Computed values

Formula	Symmetry	Method	Result
LaCo2GeB	I4mm	r²SCAN	states at the Fermi level per eV per atom of its element (La 5d) 0.79; states at the Fermi level per eV per atom of its element (La 4f) 0.10; states at the Fermi level per eV per atom of its element (Co 3d) 0.55; states at the Fermi level per eV per atom of its element (Ge 4s) 0.011; states at the Fermi level per eV per atom of its element (Ge 4p) 0.31; states at the Fermi level per eV per atom of its element (B 2p) 0.10
SrMg6Sn2	P4/mmm	r²SCAN	interband ε2 (0.5 eV) 27; interband ε2 (0.75 eV) 30; interband ε2 (1 eV) 43; interband ε2 (1.25 eV) 33; interband ε2 (1.5 eV) 30; interband ε2 (2 eV) 26
CaCdP2O7	P-1	r²SCAN	electron mass (at 16° from [01−1]) 0.49 m_e; electron mass (at 13° from a) 0.50 m_e; electron mass (at 19° from [011]) 0.63 m_e
Na2CeBr6	R-3	HSE06	calculated band gap 2.67 eV
C4H6Cl2N2OV	P-1	r²SCAN+rVV10 shifted to the HSE06 gap	refractive index at 589 nm (at 45° from b) 1.68; refractive index at 589 nm (at 38° from a) 1.71; refractive index at 589 nm (at 51° from b) 1.79
Hf3Mn8In	P3m1	r²SCAN	largest spin moment within a sphere 3.36 μB
SrCa3Si4	Pmm2	r²SCAN	shear modulus 38.3 GPa; Young's modulus 92.7 GPa; Poisson ratio 0.21; density 2.69 g/cm³; hydrostatic bulk modulus 52.8 GPa; universal anisotropy index 0.20
Li2Ti2NiPdGa2	P-4m2	r²SCAN	mean Bader basin volume (Li) 3.0 Å³; mean Bader basin volume (Ti) 11.4 Å³; mean Bader basin volume (Ni) 18.2 Å³; mean Bader basin volume (Pd) 23.2 Å³; mean Bader basin volume (Ga) 18.3 Å³
Cs3SrCu2Br9	P-3m1	r²SCAN+rVV10	electron mass (in the ab plane) 0.87 m_e; electron mass (along c) 10 m_e
La2Mg6In3	P-62m	r²SCAN	field gradient Vzz (La) -3.69 ×10²¹ V/m²; field gradient's asymmetry (La) 0.00; quadrupole coupling size (La) 18.4 MHz; highest NQR line (La) 3.93 MHz; field gradient Vzz (In) -6.99 ×10²¹ V/m²; field gradient's asymmetry (In) 0.34
HfIr2Si2	P4/nmm	r²SCAN	mean Bader charge (Hf) 1.87 e; mean Bader charge (Ir) -2.36 e; mean Bader charge (Si) 1.42 e
Cs3Mo6O2(PO4)2(P2O7)4	P-1	r²SCAN+U	elastic constant (C44) 44.0 GPa; elastic constant (C55) 26.8 GPa; elastic constant (C66) 26.3 GPa; elastic constant (C14) -2.8 GPa; elastic constant (C15) 0.0 GPa; elastic constant (C16) 8.3 GPa
Sc2AsP	P63/mmc	r²SCAN	shear modulus 65.5 GPa; Young's modulus 160 GPa; Poisson ratio 0.22; density 4.08 g/cm³; hydrostatic bulk modulus 96.7 GPa; universal anisotropy index 0.11
Y2Ni3RhP4	P-4m2	r²SCAN	electrons per atom (filled shells, Y 4d) 2.3; electrons per atom (filled shells, Ni 3d) 8.8; band centre from the Fermi level (filled shells, Ni 3d) -2.83 eV; electrons per atom (filled shells, Rh 4d) 8.3; band centre from the Fermi level (filled shells, Rh 4d) -3.43 eV; electrons per atom (filled shells, P 3p) 3.7
Na3Al2(PO4)2F3	Cmc21	r²SCAN	field gradient Vzz (Al) 1.22 ×10²¹ V/m²; field gradient's asymmetry (Al) 0.16; quadrupole coupling size (Al) 4.34 MHz; highest NQR line (Al) 1.29 MHz; field gradient Vzz (P) 1.07 ×10²¹ V/m²; field gradient's asymmetry (P) 0.48
Sr2Cu6Sb5	I4/mmm	r²SCAN	density 6.85 g/cm³
ScPdAuZn	F-43m	r²SCAN	states at the Fermi level 0.44 per eV per atom
Ag3AuS2	R32	r²SCAN	bulk over shear modulus 9.60; longitudinal sound speed 2.82 km/s; transverse sound speed 0.85 km/s; mean sound speed 0.97 km/s; Debye temperature 100 K; minimum lattice thermal conductivity 0.30 W/(m K)
Y2ZnSe	Cmcm	r²SCAN	width of hyperbolic range 0.00 eV; mean interband ε2 from 800 to 2500 nm 31
Li3NiCo2O6	C2/m	r²SCAN+U	formation energy -1.62 eV per atom
Mg3MoO6	R-3	r²SCAN	electron density of states mass 8.7 m_e; effective density of conduction states at 300 K 6.4e+20 per cm³; distance to the next conduction band 0.00 eV; hole mass 6.7 m_e; hole density of states mass 9.1 m_e; effective density of valence states at 300 K 6.9e+20 per cm³
InGa2Ge	R-3m	r²SCAN	electrons per atom (filled shells, In 5s) 1.3; band centre from the Fermi level (filled shells, In 5s) -4.65 eV; electrons per atom (filled shells, In 5p) 1.5; band centre from the Fermi level (filled shells, In 5p) -3.62 eV; electrons per atom (filled shells, Ga 4s) 1.2; band centre from the Fermi level (filled shells, Ga 4s) -5.75 eV
CeUCl6	P-6	r²SCAN+U	sizes of spin moments (with spin-orbit coupling, Ce) 0.98 μB; sizes of spin moments (with spin-orbit coupling, U) 2.67 μB
Sc2WSi2	P4/mbm	r²SCAN	field gradient Vzz (Sc) -1.87 ×10²¹ V/m²; field gradient's asymmetry (Sc) 0.23; quadrupole coupling size (Sc) 9.95 MHz; highest NQR line (Sc) 2.12 MHz; field gradient Vzz (W) 33.3 ×10²¹ V/m²; field gradient's asymmetry (W) 0.00